Computed values

| compound | symmetry | functional | net spin moment [μ_B/atom] |
|---|---|---|---|
| orthorhombic GaSeBr | Pnma | r²SCAN+rVV10 | 0.00 |
| hexagonal Ni3TiSi2 | P6/mmm | r²SCAN | 0.31 |
| orthorhombic Pt2MnLu2 | Cmce | r²SCAN | 0.00 |
| cubic thallium indium sulfide (TlInS2) | Fd-3m | r²SCAN+rVV10 | 0.00 |